- monoclinic HfO2 (P21/c), interstitial Hf, charge +2: r²SCAN (remark: such values missed their lab check, which had only other elements; the frozen core may make Hf's shifts 10 to 20% too large) initial-state Hf 4f core-level binding energy shift relative to the pristine crystal for an atom 3.2 Å from the defect center (higher value of 2 inequivalent site types at that distance) 0.46 eV, initial-state shift in Hf 4f core-electron binding energy (ΔCEBE) from its perfect-crystal value, for a single atom 4.2 Å from the defect center 0.53 eV